Calculated properties

crystal & symmetry & system & method & result \\
\hline
Ti$_4$GaAlN$_2$ & P$\bar{6}$m2 & temperature: 300, mass of: Ga, mass: 27.0 & Boltzmann equation in r2SCAN, with Ga's mass set to 27 & mean fractional linewidth ⟨Γ/ω⟩ at room temperature from the phonon BTE (r2SCAN, one element assigned a different mass) 0.48 %; relative coherence contribution to the lattice thermal conductivity at room temperature (BTE, r2SCAN, one element's mass changed) 0.57 %; four-phonon scattering fraction for heat-carrying modes at room temperature from the Boltzmann transport equation with r2SCAN and an altered atomic mass for one element 8.1 %; mean free path above which phonons carry half of the heat at room temperature (Boltzmann transport equation, r²SCAN, altered mass for one element) 39.8 nm \\
SrCaLaBiO$_6$ & Pc & - & r2SCAN, of the electrons alone, at long wavelengths & birefringence Δn 0.036; optical refractive index 2.040 \\